Calculated properties

Formula & Functional & Remark & Work of separation [J/m²] & Work of adhesion (at most twice the metal's surface energy) [J/m²] & Contact angle [degrees] \\
\hline
ZrSiO4(100) covered by TiN(001) & r2SCAN+rVV10 & this method failed a lab check: a work of adhesion's change between two substrates & 0.76 & 0.76 & 125 \\